Simulation summary

The (110) surface of CsCl-type LiHg (Pm-3m) (6.9 Å film) was studied in WC, where its DOS within ~0.2 eV of E_F equals 0.349 states/eV per atom. The (100) face of IrRh5 (#12) (film thickness 6.6 Å) was studied in PBE, where its γ_surf equals 2.05 J m⁻².